Calculated properties

According to r2SCAN+rVV10, C19H12ClF3O3 in #2 has a splitting of the top two valence bands of 0.19 eV.

At the r2SCAN+rVV10 level, C13H16N2O4 in #2 shows a splitting of the top two valence bands of 0.00 eV.

At the r2SCAN+rVV10 level, K3PrNd2S6 in C2/m shows a splitting of the top two valence bands of 0.00 eV.

According to r2SCAN+rVV10, the potassium strontium tantalum sulfide KSrTaS4 in #11 has a splitting of the top two valence bands of 0.02 eV.

At the r2SCAN+rVV10 level, SnGaBrCl2 in #11 shows a splitting of the top two valence bands of 0.09 eV.

At the r2SCAN+rVV10 level, Sb2Te3 in P-3m1 shows a splitting of the top two valence bands of 1.05 eV.

At the r²SCAN level, Bi3AlSb2O11 in Pc shows a splitting of the top two valence bands of 0.00 eV.

At the r²SCAN level, the francium lithium fluoride Fr3Li2F5 in #42 shows a splitting of the top two valence bands of 0.00 eV.

According to r2SCAN+rVV10, C2H7ClN4S in P21/c has a splitting of the top two valence bands of 0.00 eV.

According to r²SCAN, the potassium promethium terbium oxide K2PmTbO4 in #10 has a splitting of the top two valence bands of 0.00 eV.

At the r2SCAN+rVV10 level, Y2SiCl2 in R-3m shows a splitting of the top two valence bands of 0.00 eV.

According to r²SCAN, the barium zinc fluoride BaZnF4 in #62 has a splitting of the top two valence bands of 0.00 eV.

At the r²SCAN level, KB5O9H2 in #14 shows a splitting of the top two valence bands of 0.00 eV.

According to r2SCAN+rVV10, the rubidium yttrium silver sulfide RbY2AgS4 in #63 has a splitting of the top two valence bands of 0.13 eV.

At the r²SCAN level, the calcium rhodium oxide CaRh2O4 in #62 shows a splitting of the top two valence bands of 0.00 eV.

At the r2SCAN+rVV10 level, Ra2PI in R-3m shows a splitting of the top two valence bands of 0.00 eV.

At the r2SCAN+rVV10 level, the cesium gold chloride Cs3AuCl2 in #71 shows a splitting of the top two valence bands of 1.13 eV.

According to r2SCAN+rVV10, the magnesium beryllium telluride MgBeTe2 in #31 has a splitting of the top two valence bands of 0.12 eV.

According to r2SCAN+rVV10, C11H15ClN2O2 in #11 has a splitting of the top two valence bands of 0.06 eV.

According to r2SCAN+rVV10, C24H12Br2O6 in P-1 has a splitting of the top two valence bands of 0.04 eV.

According to r2SCAN+rVV10, C16H16N2O2S2 in #15 has a splitting of the top two valence bands of 0.00 eV.

At the r²SCAN level, Li4Y3ScS8 in R-3m shows a splitting of the top two valence bands of 0.02 eV.

According to r2SCAN+rVV10, SmOI in P4/nmm has a splitting of the top two valence bands of 0.00 eV.

According to r²SCAN, the bismuth gallium oxide BiGaO3 in #26 has a splitting of the top two valence bands of 0.60 eV.

At the r2SCAN+rVV10 level, the thallium bismuth scandium sulfide Tl2BiScS4 in #10 shows a splitting of the top two valence bands of 1.07 eV.

According to r²SCAN, the Nb-Ir-Cu-In compound NbIrCuIn in #216 has a splitting of the top two valence bands of 0.00 eV.

According to r2SCAN+rVV10, the cesium silver cadmium bromide CsAgCdBr4 in #11 has a splitting of the top two valence bands of 0.30 eV.

According to r2SCAN+rVV10, Rb3Dy2HoS6 in C2/m has a splitting of the top two valence bands of 0.00 eV.

At the r²SCAN level, LiMgAsO4 in Cmcm shows a splitting of the top two valence bands of 0.07 eV.

According to r²SCAN, Cs3Sb2N3O9F6 in #15 has a splitting of the top two valence bands of 0.03 eV.

According to r²SCAN, KNbO8P2 in #14 has a splitting of the top two valence bands of 0.00 eV.

According to r2SCAN+rVV10, RbTl2ClF2 in P21/m has a splitting of the top two valence bands of 0.40 eV.